When cadmium telluride (CdTe) is calculated with HSE06, the calculated electronic band gap is 1.56 eV. As measured, it has a band gap of 1.49 eV (zincblende, 298 K, direct). We ran r2SCAN on MoPt2 (space group Immm) and found that its enthalpy of formation is -0.39 eV atom⁻¹. When O3SnTi (space group I4/m) is calculated with HSE06, the net spin moment is 0.00 μ_B/atom. When the (201) surface of Nb4O5 (space group P42/nmc) is calculated with RPBE, the DFT-RPBE adsorption energy E_ads of N is -2.84 eV. We ran HSE06 on As4S3Se3 (space group Pmc21) and found that its calculated minimum direct energy gap is 1.39 eV. When IrLa4 (space group Pbcm) is calculated with PBEsol, the net spin moment is 0.00 μ_B/atom. We ran r2SCAN+rVV10 on AlCa2Pd2 (space group C2/c) and found that its elongation of the Wulff shape is 1.07, its flatness of the crystal's equilibrium form is 1.05, its dominant facet family's share of the equilibrium crystal shape (ECS) area is 19 %, its Wulff-shape surface energy Σγ_hkl A_hkl/ΣA_hkl is 1.148 J m-2, its formation energy ΔEf for a 5 nm crystallite is -0.573 eV atom⁻¹ and its sphericity Ψ of the equilibrium particle shape is 0.96. We ran r2SCAN on Fe5Ga (space group C2/m) and found that its density is 8.07 g/cm3, its energy relative to the most stable decomposition products is -5 meV per atom, its cohesive energy is 4.45 eV atom⁻¹ and its density of states at the Fermi energy is 0.47 per eV per atom.